Calculated properties

crystal; system; theory; remark; net Mo growth per cycle (100 °C) [atoms/nm²]; net Si growth per cycle (100 °C) [atoms/nm²]
thermal ALD MoSi2 from MoF5 + Si3H8 (in that order) on Mo/Si-terminated tetragonal MoSi2(110); doses: 10 Pa for 2 s then 100 Pa for 10 s, with 5 s purges; a mean-field microkinetic model on rev-vdW-DF2 (worse than guessing on published processes); "this model missed its lab check; growth from the precursor alone may be false; some by-products' volatility is assumed; by-products leave only because the model's crowding weakens their binding; self-limited growth; the outcome rests on a by-product's vapour pressure, which is very unsure"; 3.6; 7.1